Computed values

Crystal	Case	Method	Remark	F-Al ICOHP (avg.), added F attached to 2 Al [eV]	Mean fluorine–aluminum bond order (ICOBI) for added fluorine bound to 2 Al
rearranged F-containing amorphous Al2O3 after replacement of 3.6 O/nm² with 2 F each	1.11 nm² cell	r2SCAN+rVV10	a rebuilt layer, which a real surface needn't reach; from a provisional projection; one patch of a glass that a learned potential made	-5.01	0.37
AlN(10-10) slab, initially bare, with F surface coverage of 13.0 atoms per square nanometre	0.93 nm² cell	r2SCAN+rVV10	a rebuilt layer, which a real surface needn't reach; from a provisional projection; not fully relaxed	-5.10	0.38